- atomic H adsorbed on Ru/Si-terminated CsCl-type RuSi(110) precovered with 5.1 I per nm², 0.97 nm² of surface per periodic cell: rev-vdW-DF2 (remark: the layer rearranges into a higher form than its reference, and a lower one may exist) shortest bond from adsorbate H to surface Ru 1.63 Å
- cobalt silicide CoSi (P2_13), Br bound to the Co vacancy, Br coordinated by 7 Si and 6 Co, vacancy formation energy included, Br from HBr releasing H2, removed Co referenced to elemental Co: PBEsol on rescaled r2SCAN geometries (remark: not checked against measurements) solution energy (without zero-point energy) 8.08 eV, solution energy (with zero-point energy from r2SCAN) 8.08 eV
- C (Fd-3m), interstitial Ar, neutral: r2SCAN + T-matrix and Boltzmann transport (remark: this method missed its lab check) lattice thermal conductivity at 300 K (1e17 defects/cm³) 2320 W/(m K), lattice thermal conductivity at 300 K (1e18 defects/cm³) 2170 W/(m K), lattice thermal conductivity at 300 K (1e19 defects/cm³) 1480 W/(m K), lattice thermal conductivity at 300 K (1e20 defects/cm³) 589 W/(m K)
- amorphous In-Ga-Zn oxide (In:Ga:Zn = 2:1:3), Zn atom (bonded to 4 O at 1.93 to 2.04 Å), defect-free, quenched sample 6: r2SCAN with semicore states (remark: such values missed their lab check; a learned potential made the glass; the sign means little, as η is near 1) quadrupole coupling C_Q of ⁶⁷Zn 26.7 MHz
- aqueous [Bi(NO3)(OH)(H2O)5]⁺ ion, distorted pentagonal bipyramidal, singlet, ligand bound by 1 O; ligand, in any protonation state: nitrate: ωB97M-V/SMD//B3LYP-D4 with no outer waters intrinsic atomic orbital charge on Bi 1.80 e, intrinsic atomic orbital charge on the NO3 ligand -0.85 e, mean intrinsic atomic orbital charge per water ligand 0.12 e, intrinsic atomic orbital charge on the hydroxide ligand -0.54 e, intrinsic atomic orbital charge on the most positive H 0.432 e
- P_Si–H complex near the interface between SiO2 and the polar faces of 4H-SiC, 0.8 Å deep in 4H-SiC, interface 1, Si-face (0001) 4H-SiC/SiO2: DFT (r2SCAN) (remark: one site in one model; this method missed its lab check) Si-H bond length (charge state +1) 1.482 Å, harmonic Si-H stretch wavenumber (charge state +1) 2219 cm-1, anharmonic Si-H stretch wavenumber (charge state +1) 2153 cm-1, harmonic Si-D stretch wavenumber (charge state +1) 1597 cm-1, anharmonic Si-D stretch wavenumber (charge state +1) 1562 cm-1
- hydroxylated monoclinic ZrO2(001) surface (7.5 bridging OH/nm²), C atom (in C4H13HfN2O; bonded to 3 H and N; one of 4 alike) of the adsorbed product of the step O-Hf(NMe2)3* + H2O → O-Hf(NMe2)2(OH)* + HNMe2 (earlier: Hf(NMe2)4 binds at O-H and loses NMe2 as HNMe2), 0.93 nm⁻² coverage: r2SCAN on r2SCAN+rVV10 geometries (remark: the product may have lower forms) Bader charge of C (ground state) 0.34 e, Bader charge of C (with the core hole, counting its charge) -0.75 e, adsorbate's gain of Bader electrons with the core hole (which overstates the charge transfer) 0.14, range of the initial-state C 1s shifts over the like atoms (highest less lowest) 0.29 eV
- OH at an tellurium site in freestanding monolayer 2H-WTe2: dielectric-dependent range-separated hybrid r2SCAN highest stable charge 1 e, lowest stable charge -1 e
- P63mc GaN containing 2.7×10²¹ cm⁻³ of Pb_Ga substitutional defects (6.25% of Ga sites), neutral dopants in a periodic supercell, undoped r2SCAN lattice parameters, without SOC: LAK on r2SCAN geometries (remark: not checked against measurements; its carriers are neither clearly free nor bound) calculated mean energy of the majority-spin impurity band in the gap (above the valence band edge) 2.31 eV, calculated bottom of the majority-spin impurity band in the gap (above the valence band edge) 1.41 eV, calculated top of the majority-spin impurity band in the gap (above the valence band edge) 2.64 eV, filling of the majority-spin impurity band in the gap 95 %, share on Pb of the majority-spin impurity band in the gap 33 %, share on Pb's neighbors of the majority-spin impurity band in the gap 54 %
- the reaction HCOOH* → COOH* + H* on Ir(111) precovered with 3.9 CO per nm², 1.03 nm² cell: rev-vdW-DF2 (remark: this method missed its lab check on clean surfaces' barriers) activation barrier from the adsorbed reactant 0.77 eV, reverse activation barrier from the separately adsorbed products 1.24 eV, energy of the transition state less that on the clean surface, both relative to the gas 0.19 eV
- SiH3SiH2SiH2 adsorbed on Si-terminated NbSi2(10-12) precovered with 3.9 N(CH3)2 per nm², 1.53 nm² cell: rev-vdW-DF2 (remark: the layer rearranges into a higher form than its reference, and a lower one may exist; an adsorbate has partly split; an adsorbed state may be short-lived) shortest bond from adsorbate Si to surface Si 2.35 Å, shortest bond from adsorbate Si to surface Nb 2.66 Å, shortest bond from adsorbate H to surface Nb 1.88 Å, longest Si-H bond length within the adsorbate 1.74 Å, longest Si-Si bond length within the adsorbate 2.82 Å
- 4H-SiC (P63mc), P on Si's site next to interstitial N, 4H polytype, charge +1, C1 symmetry, local vibrational mode: the 3rd highest of 4: PBEsol at r2SCAN's lattice (remark: may lie within the host's longitudinal optical band) harmonic wavenumber 984 cm-1
- zinc-blende ZnS (F-43m), Mn_Zn: hybrid DFT (HSE06) (remark: this method missed its lab check) only stable charge 0.00 e
- rutile GeO2 (P42/mnm), Ga on Ge's site next to Sb on Ge's site, charge 0, atom: Ga with 6 O at 1.90 to 1.97 Å, part of the defect: PBEsol ΔSCF on r2SCAN geometries (remark: such values missed their lab check, which had only other elements) core-level Ga 2p binding-energy shift (relative to Ga on Ge's site at charge -1) 0.41 eV
- monoclinic Ga2O3, (Ca_Ga + Ge_Ga) complex, lowest-energy configuration for each charge state: hybrid DFT (HSE06) (remark: the supercell may bias an open shell's anisotropy; not checked against measurements) slope of the formation energy with tensile biaxial strain in the (001) plane (charge +1, Fermi level at the valence band top) -219 meV/%, slope of the formation energy with tensile strain under uniaxial stress along [100] (charge +1, Fermi level at the valence band top) -51 meV/%
- F-covered amorphous SiO2 (4.1 F atoms/nm²), etch step (*O)2SiF2 + Cl2(g) → (*O)SiClF2 + *OCl (Cl2 breaking the Si-O back bond; once the site has reacted with 1 HF), Si site with initial d(Si–F) = 1.56, 1.57 Å and d(Si–O) = 1.60, 1.60 Å, 1.45 nm² supercell: ωB97M-V//r2SCAN+rVV10 with a CCSD(T) cluster correction (remark: r2SCAN+rVV10 missed its lab check on barriers; a lower path may exist; one patch of a glass that a learned potential made; one site of one small amorphous model; the surface is metastable, as it has a lower form) activation barrier (from the adsorbed state) 3.78 eV, transition-state energy (relative to the separated reactants) 3.49 eV, reverse barrier 2.13 eV, overall barrier (largest rise from any state to a later one) 3.78 eV
- HCl-induced splitting of YF2(H2O)-OY(OH)2(H2O) (Y2O3 model cluster) at its Y–O bond under aqueous conditions, pathway via initial coordination of the entering group to the metal, an alternative to the lowest one located, 3 additional explicit waters, preassembled etchant at 1 mol/L: LC-ωPBE-D3(BJ)/SMD//B3LYP-D4 (remark: this method missed its lab check; the metal has fewer neighbors than in many solids, so may react far more easily than its film; the metal may hold too few waters; ωB97M-V's barriers on metals are below measured ones; forms with a further bridge, which can be much lower, were left out) Gibbs energy barrier at 25 °C (largest rise from the reactants or any minimum reached first) 50.9 kJ/mol
- non-crystalline In-Zn oxide of metal composition In:Zn = 1:2, O atom (bonded to 3 In and 1 Zn; 3.94 Å from the defect) at an O vacancy holding one H (charge +1; as H on metal; the missing O was bonded to 4 Zn; nearest metals Zn at 1.9 Å, Zn at 1.9 Å, Zn at 2.0 Å, Zn at 2.5 Å and Zn at 3.5 Å): LAK on r2SCAN geometries (remark: such values missed their lab check; a learned potential made the glass) quadrupole coupling C_Q of ¹⁷O -1.79 MHz
- hydroxylated monoclinic HfO2(-111), with 2.3 terminal OH and 2.3 bridging OH per nm², band of the Al-C stretch of CH3 bonded to Al and Hf (mixed with the Al-O stretch of OH bonded to Al and Hf; one mode per cell) at the reacting site after the step O-H* + AlMe3 → O-AlMe2* + CH4, 1.3 nm² cell: DFT-PBEsol (remark: the product may have lower forms) mean length of the stretching bonds 2.023 Å
- gaseous CCl2I, name: dichloroiodomethyl radical: binary-encounter-Bethe (BEB) theory on G0W0 levels//ωB97X-D3(BJ) (remark: not checked against measurements) electron energy at the peak of the ionization cross section 64 eV
- a shorted capacitor of polar (Pca21) ZrO2 (001) between Mo(110) electrodes, 8 cation planes thick, bcc Mo strained to fit the film, abrupt single-domain model, polarization counted from cubic fluorite, with 1/2 F added for each outermost cation at its top interface, polarized toward the top interface: RPBE on r2SCAN+rVV10 geometries (remark: the same calculation in HSE06 missed its lab check) electron barrier (interface that the polarization points away from) 1.23 eV, electron barrier (interface that the polarization points toward) 1.37 eV, hole barrier (interface that the polarization points away from) 2.71 eV, hole barrier (interface that the polarization points toward) 2.57 eV
- tetragonal P42/nmc HfO2 with Sn substituting 6.25% of the cations, polar-phase (111) in-plane lattice, ε∥ = 0%, this phase in its lowest-energy epitaxial orientation, single quasirandom Hf30Sn2O64 supercell: r2SCAN+rVV10 (remark: this method missed its lab check) energy relative to the polar Pca21 film 72.9 meV per formula unit
- Si2CN4 (Aea2), Sr on C's site: DFT (r2SCAN) (remark: this charge state isn't settled) distance from the Sr atom to its nearest neighbour, N (charge +1) 2.40 Å, displacement of the Sr atom from the lattice site (charge +1) 2.52 Å, distance from the Sr atom to its nearest neighbour, N (charge 0) 2.36 Å, displacement of the Sr atom from the lattice site (charge 0) 2.39 Å, distance from the Sr atom to its nearest neighbour, N (charge -1) 2.35 Å, displacement of the Sr atom from the lattice site (charge -1) 1.96 Å
- α-Al2O3 (R-3c), (Mg_Al + N_O) complex, charge +1, spin 1/2, about C1 symmetry, nucleus: Mg with 5 O at 1.85 to 2.22 Å and 1 N at 2.15 Å, part of the defect, 2.15 Å from the atom with the most spin: PBEsol on HSE06 geometries (remark: the isotropic part lacks core polarization) isotropic ²⁵Mg hyperfine coupling a 1.49 MHz, axial ²⁵Mg hyperfine coupling b (A∥ = a + 2b) -0.39 MHz
- non-crystalline In-Ga oxide of metal composition In:Ga = 1:5, In atom (bonded to 5 O; 3.40 Å from the defect) at an O vacancy with one H 3.0 Å away (charge -1; as H on metal; the missing O was bonded to 3 Ga; the metals nearest to the vacant site are Ga at 1.4 Å, Ga at 1.7 Å, Ga at 2.2 Å, Ga at 3.5 Å and Ga at 3.5 Å): HSE06 on r2SCAN geometries (remark: such values missed their lab check, which had only other elements; a learned potential made the glass; metals trap two of the electrons, and in HSE06 such forms are almost never as stable as charge +1; includes a lasting rearrangement of the glass) quadrupole coupling C_Q of ¹¹⁵In 166 MHz
- the reaction CHCCC* → CCCC* + H* on Sc/Si-terminated ScSi(010) (axes c < a < b): rev-vdW-DF2 C-H distance in the transition state (breaking bond) 1.68 Å, magnitude of the transition state's imaginary frequency (rigid slab) 878 cm-1, net Bader charge on the adsorbate in the transition state -3.39 e, zero-point correction to the forward barrier -0.16 eV
- reaction Ru(dmbd)(CO)3* → Ru(dmbd)(CO)2* + CO* on Ru(10-15) precovered with 5.9 NH per nm², 1.69 nm² cell, dmbd: 2,3-dimethylbutadiene: harmonic transition-state theory on r2SCAN+rVV10//rev-vdW-DF2 (remark: the same calculation in rev-vdW-DF2 missed its lab check on clean surfaces' barriers; the barrier may be far too high, as the path may not begin at the reactant's lowest pose; the layer rearranges into a higher form than its reference, and a lower one may exist; the search may have missed a lower arrangement of the layer; the barrier may be far too high, as the top wasn't joined to the reactant; no saddle, as the path falls straight to the products; may be too fast, as any rise to the separated fragments isn't counted) log10 of the reaction probability per collision from the gas (300 °C, if the layer doesn't block it) 0.0
- the aqueous cleavage of the Si-Ge bond of Si(OH)3-GeH3 (a cluster model of SiGe) by acid hydrolysis with H3O⁺, 3 further explicit waters, etchant at 1 mol/L, associative path: PBE0-D3(BJ)/SMD//B3LYP-D4 (remark: this method missed its lab check; in ωB97M-V/SMD it lies below a neighboring minimum, so is no barrier from that side; probably too high, as the hydronium must stay beside the bond) Gibbs energy of the third transition state relative to the separated reactants (3 H transfers, 25 °C) 91.2 kJ/mol
- non-crystalline In-Ga oxide of metal composition In:Ga = 2:1, O atom (bonded to 4 Ga; 3.72 Å from the defect) at interstitial H (charge +1; as a hydroxyl; nearest metals Ga at 2.4 Å, Ga at 2.4 Å, Ga at 2.4 Å, In at 2.8 Å and In at 2.9 Å): DFT (r2SCAN) (remark: such values missed their lab check; a learned potential made the glass) quadrupole coupling C_Q of ¹⁷O 1.64 MHz, field-gradient asymmetry η 0.33
- Zn vacancy near the interface of amorphous Al2O3 on ZnO(11-20), z = 2.3 Å into ZnO, with z = 0 at interface 1: TASK (remark: one site in one model; the same calculation in HSE06 missed its lab check) transition level above valence band of ZnO (+1/-1) 0.15 eV, transition level above valence band of ZnO (-1/-2) 0.45 eV
- tin interfacial diffusion at the coincidence-lattice interface of Cu(111) against Al-terminated Al2O3(0001) in its α phase, 13:4 lattice match, 13.9° rotation, strains of -4.2% and -4.2% in Al2O3: DFT-PBEsol (remark: the same calculation in r2SCAN missed its lab check; an idealized interface; metastable, as the host can rebuild around the defect; may depend on the cell's width; the cell's two interfaces act on each other across the thin layer) migration barrier of the Sn interstitial or interstitialcy (along [-101]) 1.81 eV, migration barrier of the Sn interstitial or interstitialcy (along [1-21]) 1.81 eV
- non-crystalline Ga-Zn oxide of metal composition Ga:Zn = 1:2, O atom (bonded to 1 Ga and 2 Zn; 2.95 Å from the defect) at an O vacancy (charge +2; the missing O was bonded to 1 Ga and 3 Zn; nearest metals Ga at 1.8 Å, Zn at 2.2 Å, Zn at 2.3 Å, Zn at 2.3 Å and Zn at 3.1 Å): LAK on r2SCAN geometries (remark: such values missed their lab check; a learned potential made the glass) quadrupole coupling C_Q of ¹⁷O 5.54 MHz